A surface Zr atom (bonded to 6 O, and to O and C of the adsorbate; 0.9 Å below the adsorbate-free surface's top heavy atom) beside intact adsorbed CO2 on bare monoclinic ZrO2(-111) (coverage 0.75 per nm²) was studied in r2SCAN ΔSCF on r2SCAN+rVV10 geometries (remark: its lab check passed, but had no case like this; less sure for a transition metal in a compound), where its ΔE_B(Zr 3d5/2) relative to the substrate line equals 0.24 eV, its Zr 3d5/2 initial-state shift vs. the substrate line equals 0.16 eV and its relaxation contribution to the Zr 3d5/2 chemical shift with respect to the substrate peak equals 0.08 eV.